Simulation summary

Al2In2P3As [Amm2] by PBE+D3 (remark: doubtful: it includes the strain energy of another functional's geometry) => formation energy referenced to the Amm2 phases of In4P3As and Al4P3As 12.39 meV/atom